Formula, Space group, System, Theory, Result
Cs2AgBr, R3m, on the lattice of Cs2AgCl, B3PW91, calculated band gap 2.41 eV
Y3GaN, Pm-3m, -, DFT-LDA, Poisson's ratio (Hill average) 0.210; longitudinal speed of sound in a polycrystal 5.911 km/s; transverse speed of sound in a polycrystal 3.580 km/s; elastic Debye temperature 433.1 K
PbTiO3, Pnma, on the lattice of CaTiO3, GGA-PBEsol, mean distance to the nearest neighbour 2.029 Å; mean distance from the Pb site to its 8 nearest neighbours 2.643 Å
orthorhombic V5Mo3, No. 65, -, r²SCAN, density of states within about 0.2 eV of the Fermi level 1.055 states/eV per atom
LaCoAl, C2/m, -, r²SCAN, formation energy -0.33 eV per atom
monoclinic CsRb5Au2Br4, No. 12, -, MACE-MPA-0 (machine-learned potential), shear modulus (Hill average) 6.31 GPa; Young's modulus (Hill average) 16.10 GPa; highest zone-centre vibration of the computed cell 88.92 cm⁻¹; energy of mixing from Rb3AuBr2 and Cs3AuBr2 in the Immm structure 1.489 meV/atom; Poisson's ratio (Hill average) 0.276; longitudinal speed of sound in a polycrystal 2.239 km/s
orthorhombic Be2Cd3Se2Te3, No. 44, external pressure of 2 GPa, HSE, calculated band gap 1.81 eV
monoclinic Ta2Se3, No. 11, -, PET-OMat-S (machine-learned potential), volume 20.5 Å³ per atom